First-principles data

An interstitial O atom paired with the C self-interstitial in 4H-SiC (space group P63mc) (4H polytype, charge +1, spin 1/2, about Cs symmetry, nucleus: C with 1 O at 1.46 Å, 1 C at 1.48 Å and 2 Si at 1.86 Å, 1.48 Å from the atom with the most spin) was studied in r²SCAN on HSE06 geometries, where its spin density integrated over the atom's Voronoi cell equals 0.031 electrons.

Within r²SCAN on HSE06 geometries, Au on Si's site next to interstitial O in diamond cubic Si (space group Fd-3m) (charge 0, spin 1/2, about Cs symmetry, nucleus: Si with 3 Si at 2.33 to 2.40 Å and 1 Au at 2.37 Å, 4.11 Å from the atom with the most spin) is found to have a spin density integrated over the atom's Voronoi cell of 0.011 electrons.